Simulation summary

Calculations on the gas-phase oxidative addition Ru(chd)(CO)2 + NH3 → RuH(NH2)(chd)(CO)2 (chd: 1,3-cyclohexadiene) with ωB97X-D3(BJ) yield an atomic charge of Ru in the first reactant from Hirshfeld population analysis of 0.30 e, a d(N–H) of the reacting bond in the second reactant of 1.01 Å, a N–H Mayer bond order in the second reactant (reacting bond) of 1.00 and a N Hirshfeld charge (reactant 2) of -0.33 e.
With ωB97X-D3(BJ), we obtain for the gas-phase oxidative addition Ru(chd)(CO)2 + SiH4 → RuH(SiH3)(chd)(CO)2 (chd: 1,3-cyclohexadiene) an atomic charge of Ru in the first reactant from Hirshfeld population analysis of 0.30 e, a d(Si–H) of the reacting bond in the second reactant of 1.48 Å, a Si–H Mayer bond order in the second reactant (reacting bond) of 0.96 and a Si Hirshfeld charge (reactant 2) of 0.29 e.
Calculations on the gas-phase reaction RuO4 + SiH3NHSiH3 → RuO3(N(SiH3)2)(OH) (second reactant: a molecular model of an imide bridge; surface modeled: silicon nitride) with ωB97X-D3(BJ) yield an atomic charge of Ru in the first reactant from Hirshfeld population analysis of 1.07 e, a d(H–N) of the reacting bond in the second reactant of 1.01 Å and a H–N Mayer bond order in the second reactant (reacting bond) of 0.91.
With ωB97X-D3(BJ), we obtain for the oxidative addition reaction Ru(CO)4 + HI → RuHI(CO)4 in the gas phase an atomic charge of Ru in the first reactant from Hirshfeld population analysis of 0.13 e, a d(I–H) of the reacting bond in the second reactant of 1.61 Å, an I–H Mayer bond order in the second reactant (reacting bond) of 0.99 and an I Hirshfeld charge (reactant 2) of -0.06 e.
With ωB97X-D3(BJ), we obtain for the gas-phase reaction Ru(chd)(CO)2 + Si(OH)(CH3)(OSiH3)2 → RuH(OSi(CH3)(OSiH3)2)(chd)(CO)2 (second reactant: a molecular model of a silanol beside a methyl; surface modeled: a low-k organosilicate; chd: 1,3-cyclohexadiene) an atomic charge of Ru in the first reactant from Hirshfeld population analysis of 0.30 e, a d(H–O) of the reacting bond in the second reactant of 0.96 Å and a H–O Mayer bond order in the second reactant (reacting bond) of 0.93.
Calculations on the gas-phase oxidative addition Ru(dmbd)(CO)2 + H2 → RuH2(dmbd)(CO)2 (dmbd: 2,3-dimethylbutadiene) with ωB97X-D3(BJ) yield an atomic charge of Ru in the first reactant from Hirshfeld population analysis of 0.30 e, a d(H–H) of the reacting bond in the second reactant of 0.76 Å and a H-H Mayer bond order (reacting bond, second reactant) of 1.00.
Calculations on the gas-phase reaction Ru(tmm)(CO)2 + Si(OH)(NH2)3 → RuH(OSi(NH2)3)(tmm)(CO)2 (second reactant: a molecular model of a silanol on nitride; surface modeled: silicon nitride; tmm: trimethylenemethane) with ωB97X-D3(BJ) yield an atomic charge of Ru in the first reactant from Hirshfeld population analysis of 0.34 e, a d(H–O) of the reacting bond in the second reactant of 0.96 Å and a H–O Mayer bond order in the second reactant (reacting bond) of 0.94.
Calculations on the gas-phase reaction RuO4 + SiH(OSiH3)3 → RuO2(OSi(OSiH3)3)(OH) (second reactant: a molecular model of a hydride; surface modeled: silica) with ωB97X-D3(BJ) yield an atomic charge of Ru in the first reactant from Hirshfeld population analysis of 1.07 e, a d(H–Si) of the reacting bond in the second reactant of 1.47 Å and a H–Si Mayer bond order in the second reactant (reacting bond) of 0.97.
Calculations on the gas-phase reaction Ru(chd)(CO)2 + Si(NH2)4 → RuH(NHSi(NH2)3)(chd)(CO)2 (second reactant: a molecular model of an amino group; surface modeled: silicon nitride; chd: 1,3-cyclohexadiene) with ωB97X-D3(BJ) yield an atomic charge of Ru in the first reactant from Hirshfeld population analysis of 0.30 e, a d(H–N) of the reacting bond in the second reactant of 1.01 Å and a H–N Mayer bond order in the second reactant (reacting bond) of 0.95.
Calculations on the gas-phase reaction Ru(chd)(CO)2 + C6H5OH → RuH(OC6H5)(chd)(CO)2 (second reactant: a molecular model of a phenolic hydroxyl; surface modeled: an oxidised carbon mask, or a resist; chd: 1,3-cyclohexadiene) with ωB97X-D3(BJ) yield an atomic charge of Ru in the first reactant from Hirshfeld population analysis of 0.30 e, a d(H–O) of the reacting bond in the second reactant of 0.96 Å and a H–O Mayer bond order in the second reactant (reacting bond) of 0.96.
With ωB97X-D3(BJ), we obtain for the gas-phase reaction Ru(dmbd)(CO)2 + Si(OH)(NH2)3 → RuH(OSi(NH2)3)(dmbd)(CO)2 (second reactant: a molecular model of a silanol on nitride; surface modeled: silicon nitride; dmbd: 2,3-dimethylbutadiene) an atomic charge of Ru in the first reactant from Hirshfeld population analysis of 0.30 e, a d(H–O) of the reacting bond in the second reactant of 0.96 Å and a H–O Mayer bond order in the second reactant (reacting bond) of 0.94.
With ωB97X-V, we obtain for the gas-phase oxidative addition Ru(cymene) + SiH2Cl2 → RuH(SiHCl2)(cymene) (cymene: p-cymene) an atomic charge of Ru in the first reactant from Hirshfeld population analysis of 0.19 e.
Calculations on the gas-phase oxidative addition Ru(cod)(CO)2 + NH3 → RuH(NH2)(cod)(CO)2 (cod: 1,5-cyclooctadiene) with ωB97X-D3(BJ) yield an atomic charge of Ru in the first reactant from Hirshfeld population analysis of 0.24 e, a d(N–H) of the reacting bond in the second reactant of 1.01 Å, a N–H Mayer bond order in the second reactant (reacting bond) of 1.00 and a N Hirshfeld charge (reactant 2) of -0.33 e.
Calculations on the gas-phase reaction Ru(C2H5)Cp(CO) + Si(NH2)4 → RuH(NHSi(NH2)3)(C2H5)Cp(CO) (second reactant: a molecular model of an amino group; surface modeled: silicon nitride) with ωB97X-D3(BJ) yield an atomic charge of Ru in the first reactant from Hirshfeld population analysis of 0.29 e, a d(H–N) of the reacting bond in the second reactant of 1.01 Å and a H–N Mayer bond order in the second reactant (reacting bond) of 0.95.